Calculated properties

* α-cristobalite SiO2(101) with a single-silanol surface concentration of 4.9 × 10¹⁴ cm⁻², reaction O-H* + SiH3(NMe2) → O-SiH3* + HNMe2 (first ligand exchange), periodic cell with a 1.63 nm² cross section: rev-vdW-DF2//r2SCAN+rVV10 (remark: r2SCAN+rVV10 missed its lab check on barriers) energy barrier relative to the adsorbed reactants 0.27 eV, transition state energy E_TS referenced to the non-interacting reactants -0.45 eV, E_a,rev (from adsorbed products) 0.77 eV, overall barrier E_b (biggest climb from any state to a downstream state, up to and including desorption) 0.70 eV